{"formula": "dissociative attachment of an electron to the isolated 1:1 pyridine adduct of MoCl5 to give the MoCl5⁻ anion and free pyridine", "case": "py: pyridine", "xc": "PBE0-D3(BJ)//ωB97X-D3(BJ)", "remark": "not checked against measurements", "thermochemical threshold E_th(0 K) [eV]": -2.98}
{"formula": "dissociative ionization of gaseous TiF4(PH3) into TiF3(PH3) + F⁺ + 2 e⁻ by electron impact", "xc": "CCSD(T)//ωB97X-D3(BJ)", "remark": "not checked against measurements; some of this molecule's thresholds have a large triples correction", "thermochemical threshold E_th(0 K) [eV]": 22.88}
{"formula": "gas-phase dissociative electron attachment e⁻ + Fe(allyl)2 → Fe(allyl)⁻ + allyl", "xc": "CCSD(T)//ωB97X-D3(BJ)", "remark": "not checked against measurements; some of this molecule's thresholds have a large triples correction", "thermochemical threshold E_th(0 K) [eV]": 2.57}
{"formula": "gas-phase dissociative electron attachment e⁻ + Sc(OH)(OEt)2 → Sc(OH)(OEt)⁻ + OEt", "xc": "r2SCAN-D4//ωB97X-D3(BJ)", "remark": "not checked against measurements; a structure keeps a stray imaginary mode", "thermochemical threshold E_th(0 K) [eV]": 4.20}
{"formula": "gas-phase dissociative electron attachment e⁻ + La(OH)(OEt)2 → La(OH)(OEt) + OEt⁻", "xc": "B2GP-PLYP-D3(BJ)//ωB97X-D3(BJ)", "remark": "not checked against measurements", "thermochemical threshold E_th(0 K) [eV]": 3.00}
{"formula": "the gas-phase dissociative ionization e⁻ + Mo(NtBu)(NMe2) → Mo(NtBu) + NMe2⁺ (rearranged) + 2 e⁻", "xc": "ωB97M-V//ωB97X-D3(BJ)", "remark": "not checked against measurements; a ground state's spin is unsure", "thermochemical threshold E_th(0 K) [eV]": 9.21}
{"formula": "the gas-phase dissociative electron attachment e⁻ + Pt(OH)(hfac) → Pt(hfac) + OH⁻", "case": "hfac: hexafluoroacetylacetonato", "xc": "B2GP-PLYP-D3(BJ)//ωB97X-D3(BJ)", "remark": "not checked against measurements", "thermochemical threshold E_th(0 K) [eV]": 1.71}
{"formula": "gas-phase ion-pair formation e⁻ + BMe2(NC4H8) → BMe2⁻ + NC4H8⁺ (rearranged) + e⁻", "case": "ligand: pyrrolidino", "xc": "r2SCAN-D4//ωB97X-D3(BJ)", "remark": "not checked against measurements", "thermochemical threshold E_th(0 K) [eV]": 10.46}